First-principles data

hydrogenated amorphous SiCN with 39 atomic percent hydrogen (simulated as Si36N22C28H54), reaction Si-CH3 + H2O → Si-OH + CH4 of one molecule with one Si-CH3 bond, at one 1.87 Å bond picked as typical, with the attacked Si bonded to 1 H and 3 C, and the leaving C to 3 H and 1 Si at angles of 105°, 113° and 114° to the bond, with the molecule beside it, before it reacts by r2SCAN+rVV10 (remark: the glass is a bond-switching model) -> Bader charge on Si at the site of attack 2.74 e, Bader effective charge of the departing C atom -0.72 e, Bader charge of the oxygen from the molecule -1.26 e, QTAIM charge of the transferred H atom 0.61 e
a-SiO2 (1 OH per 6 Si, Si36O75H6 supercell), reaction Si-O + NH3 → Si-NH2 + H-O of one molecule with one Si-O bond, at one typical 1.61 Å bond of the attacked SiO4 unit, leaving O shared by 2 Si with a bond angle of 134°, molecule adjacent prior to reaction by r2SCAN+rVV10 (remark: the glass is a bond-switching model) -> Bader charge on Si at the site of attack 3.27 e, Bader effective charge of the departing O atom -1.63 e, Bader charge of the nitrogen from the molecule -1.21 e, QTAIM charge of the transferred H atom 0.39 e
Si52N56H16 model of Si-rich a-SiN:H with 13% hydrogen content, reaction Si-Si + HF → Si-F + H-Si of one molecule with one Si-Si bond, at one 2.56 Å bond picked for a low transition state, with the attacked Si bonded to 1 H, 2 N and 1 Si, and the leaving Si to 1 N and 3 Si at angles of 89°, 118° and 126° to the bond, with the molecule beside it, before it reacts by r2SCAN+rVV10 (remark: the glass is a bond-switching model) -> Bader charge on Si at the site of attack 2.16 e, Bader effective charge of the departing Si atom 0.88 e, Bader charge of the fluorine from the molecule -0.82 e, QTAIM charge of the transferred H atom 0.72 e
P-doped amorphous SiO2 (PSG) with eight Si atoms for every P atom (simulation cell Si32P4O74), reaction Si-O + HBr → Si-Br + H-O of one molecule with one Si-O bond, transition state of the reaction at one 1.63 Å bond chosen for a low-energy saddle point, where the Si under attack has 4 O neighbours and the leaving O has 2 Si, its other bond lying at 127° to this one by r2SCAN+rVV10 (remark: the glass is a bond-switching model) -> Bader charge on Si at the site of attack 3.20 e, Bader effective charge of the departing O atom -1.55 e, Bader charge of the bromine from the molecule -0.62 e, QTAIM charge of the transferred H atom 0.61 e
organosilicate glass (SiCOH) in porous form (methyl:Si = 2:3, cell formula Si27C18O45H54), reaction Si-CH3 + HF → Si-F + CH4 of one molecule with one Si-CH3 bond, at one 1.84 Å bond picked for a low transition state, with the attacked Si bonded to O at 1.62, O at 1.62, O at 1.63 and C at 1.84 Å, and the leaving C to H at 1.09, H at 1.09, H at 1.10 and Si at 1.84 Å at angles of 110°, 111° and 111° to the bond, before the molecule comes by r2SCAN+rVV10 (remark: the glass is a bond-switching model) -> Bader charge on Si at the site of attack 3.15 e, Bader effective charge of the departing C atom -0.75 e
Si44N62H26 model of a-SiN:H with 20% hydrogen content, reaction Si-N + HBr → Si-Br + H-N of one molecule with one Si-N bond, at one 1.79 Å bond picked for a low transition state, with the attacked Si bonded to 1 H and 3 N, and the leaving N to 1 H and 2 Si at angles of 119° and 126° to the bond, in the product by r2SCAN+rVV10 (remark: the glass is a bond-switching model; the molecule falls apart with no barrier; the attacked bond doesn't fully break) -> Bader charge on Si at the site of attack 2.89 e, Bader effective charge of the departing N atom -1.65 e, Bader charge of the bromine from the molecule -0.68 e, QTAIM charge of the transferred H atom 0.46 e
non-crystalline Si3N4, reaction Si-N + HCl → Si-Cl + H-N of one molecule with one Si-N bond, product, from one representative scissile bond (1.68 Å) with the attacked Si centre bound to 4 N and the leaving-group N bound to 3 Si at 126° and 137° to the scissile bond by r2SCAN+rVV10 (remark: a learned potential made the glass; other bonds change too; the molecule splits at another bond first; the attacked bond doesn't fully break) -> Bader charge on Si at the site of attack 3.09 e, Bader effective charge of the departing N atom -2.01 e, Bader charge of the chlorine from the molecule -0.79 e, QTAIM charge of the transferred H atom 0.43 e
a-SiC:H with 42 at.% H (modeled as Si40C44H60), reaction Si-C + NH3 → Si-NH2 + H-C of one molecule with one Si-C bond, at one 1.91 Å bond picked for a low transition state and for a low product, with the attacked Si bonded to 1 H and 3 C, and the leaving C to 1 H and 3 Si at angles of 101°, 103° and 131° to the bond, with the molecule beside it, before it reacts by r2SCAN+rVV10 (remark: the glass is a bond-switching model) -> Bader charge on Si at the site of attack 2.71 e, Bader effective charge of the departing C atom -2.04 e, Bader charge of the nitrogen from the molecule -1.20 e, QTAIM charge of the transferred H atom 0.40 e
densified amorphous SiO2, reaction Si-O + H2O → Si-OH + H-O of one molecule with one Si-O bond, at one 1.61 Å bond picked as typical, with the attacked Si bonded to 4 O, and the leaving O to 2 Si at an angle of 143° to the bond, with the molecule beside it, before it reacts by r2SCAN+rVV10 (remark: the glass is a bond-switching model; other bonds change too) -> Bader charge on Si at the site of attack 3.28 e, Bader effective charge of the departing O atom -1.63 e, Bader charge of the oxygen from the molecule -1.33 e, QTAIM charge of the transferred H atom 0.66 e
OSG network (SiCOH) of composition Si22C22O33H66 with as many CH3 groups as silicon atoms, reaction Si-O + H2 → Si-H + H-O of one molecule with one Si-O bond, at one 1.64 Å bond picked as typical, with the attacked Si bonded to 2 O and 2 C, and the leaving O to 2 Si at an angle of 149° to the bond, before the molecule comes by r2SCAN+rVV10 (remark: the glass is a bond-switching model) -> Bader charge on Si at the site of attack 3.04 e, Bader effective charge of the departing O atom -1.65 e
FSG (SiOF) with 7 at.% F (modeled as Si36F8O68), reaction Si-O + H2O → Si-OH + H-O of one molecule with one Si-O bond, at one 1.62 Å bond picked for a low transition state, with the attacked Si bonded to 1 F and 3 O, and the leaving O to 2 Si at an angle of 135° to the bond, before the molecule comes by r2SCAN+rVV10 (remark: the glass is a bond-switching model) -> Bader charge on Si at the site of attack 3.28 e, Bader effective charge of the departing O atom -1.63 e
hydrogenated amorphous SiCN with 21 atomic percent hydrogen (simulated as Si46N32C26H28), reaction Si-C + NH3 → Si-NH2 + H-C of one molecule with one Si-C bond, at one 1.92 Å bond picked for a low transition state, with the attacked Si bonded to 1 H, 1 N and 2 C, and the leaving C to 1 H and 3 Si at angles of 97°, 112° and 133° to the bond, before the molecule comes by r2SCAN+rVV10 (remark: the glass is a bond-switching model) -> Bader charge on Si at the site of attack 2.80 e, Bader effective charge of the departing C atom -2.11 e